Calculated properties

[r2SCAN+rVV10] GaSn4Te5 (space group #71): 450 nm reflectance = 68 %, 550 nm reflectance = 73 %, 633 nm reflectance = 76 %, 650 nm reflectance = 76 %
[r2SCAN] Ta2PdPt (space group Cmmm): 450 nm reflectance = 51 %, 550 nm reflectance = 60 %, 633 nm reflectance = 63 %, 650 nm reflectance = 63 %